Computed values

formula & method & remark & result \\
\hline
vanadium on W's site beside C on S's site in free-standing monolayer 2H-WS2 & r2SCAN+rVV10 & a lower bound, as the guest's own compounds aren't counted; not checked against measurements & formation energy when neutral (W-rich, with V from bcc V and C from graphite) 2.34 eV; formation energy when neutral (S-rich, with V from bcc V and C from graphite) 1.07 eV \\
Si_Te defect in a free-standing 2H-MoTe$_{2}$ monolayer & HSE06 & not checked against measurements & formation energy when neutral (from diamond-structure Si and solid Te) 1.57 eV \\
Zn-doped puckered SnSe monolayer, Zn on the Sn sublattice, free-standing & HSE06 & a lower bound, as the guest's own compounds aren't counted; not checked against measurements & formation energy E$_{f}$ of the neutral defect in the Sn-rich limit, relative to hcp Zn -0.30 eV; formation energy E$_{f}$ of the neutral defect in the Se-rich limit, relative to hcp Zn -1.09 eV \\
Ru_W–V_Se complex in free-standing monolayer 2H-WSe$_{2}$ & rev-vdW-DF2 & a lower bound, as the guest's own compounds aren't counted; not checked against measurements & formation energy E$_{f}$ of the neutral defect in the W-rich limit, relative to hcp Ru 2.72 eV; formation energy E$_{f}$ of the neutral defect in the Se-rich limit, relative to hcp Ru 1.98 eV \\
Pd substituting for N in free-standing single-layer h-BN & r2SCAN+rVV10 & not checked against measurements & formation energy when neutral (from fcc Pd and N2 gas) 7.31 eV \\
Cu on S's site in free-standing monolayer 2H-MoS2 & r2SCAN+rVV10 & a lower bound, as the guest's own compounds aren't counted; not checked against measurements & neutral dopant formation energy in Mo-rich conditions with fcc Cu as the dopant reference 2.41 eV; neutral dopant formation energy in S-rich conditions with fcc Cu as the dopant reference 3.80 eV \\
Cl_Se in free-standing monolayer Janus 2H-MoSSe & HSE06 & not checked against measurements & neutral defect formation energy referenced to Cl$_{2}$ gas and solid Se 1.03 eV \\
Nb on W's site in free-standing monolayer WSSe (Janus 2H) & HSE06 & not checked against measurements & E$_{f}$(q=0), references bcc Nb and bcc W -0.73 eV \\
extra Cl atom on the surface of free-standing puckered monolayer SnS & rev-vdW-DF2 & not checked against measurements & E$_{f}$(q = 0), Cl$_{2}$ gas reference -0.90 eV \\
Ge_Mo defect in a free-standing 2H-MoSe$_{2}$ monolayer & rev-vdW-DF2 & not checked against measurements & formation energy when neutral (from diamond-structure Ge and bcc Mo) 4.28 eV \\
free-standing InSe monolayer with an C adatom & r2SCAN+rVV10 & the same atoms are lower as another defect; not checked against measurements & formation energy when neutral (from graphite) 5.71 eV \\
Cl-site O in free-standing BiOCl single layer & rev-vdW-DF2 & not checked against measurements & formation energy when neutral (from O2 gas and Cl2 gas) 2.21 eV \\
Cd on Sn's site in free-standing monolayer 1T-SnS2 & r2SCAN+rVV10 & a lower bound, as the guest's own compounds aren't counted; not checked against measurements & formation energy E$_{f}$ of the neutral defect in the Sn-rich limit, relative to hcp Cd 2.03 eV; formation energy E$_{f}$ of the neutral defect in the S-rich limit, relative to hcp Cd 0.65 eV \\
OH on Se's site in free-standing monolayer PdSe2 (pentagonal) & HSE06 & a hybrid suits the metal reservoir poorly; a lower bound, as the guest's own compounds aren't counted; not checked against measurements & zero-charge formation energy under selenium-rich conditions, with oxygen from O$_{2}$ gas and hydrogen from H$_{2}$ gas -0.10 eV; zero-charge formation energy under palladium-rich conditions, with oxygen from O$_{2}$ gas and hydrogen from H$_{2}$ gas -0.75 eV \\
substitutional S on the Pt site in freestanding 1T-PtS$_{2}$ monolayer & r2SCAN+rVV10 & not checked against measurements & formation energy when neutral (from α-S and fcc Pt) 2.74 eV; zero-charge formation energy in Pt-rich growth conditions 3.29 eV; zero-charge formation energy in S-rich growth conditions 1.64 eV \\